Computed values

We ran DFT-LDA on nickel substituting for aluminum (Ni_{Al}) (site 4 of 5) in ordered In0.375Al0.625P (R3m, no. 160) (substituted fraction x = 1/20) (remark: doubtful: the moment doesn't fit the electron count, so bands are partly filled on this k-mesh) and found that its net spin moment of the cell is 0.869 μB and its largest spin moment on one atom is 0.387 μB.